First-principles data

compound & case & functional & remark & stable charge across the gap of Si0.5Ge0.5 [e] \\
\hline
Ge dangling bond (backed by two Si and one Ge) with added OH near the interface of SiO2 on relaxed Si0.5Ge0.5(001) & 1.4 Å from interface 1 on the Si$_{0.5}$Ge$_{0.5}$ side & HISS & one site in one model; shallow levels aren't counted; a lower structure may be missing; its depth differs with its charge & 0.00 \\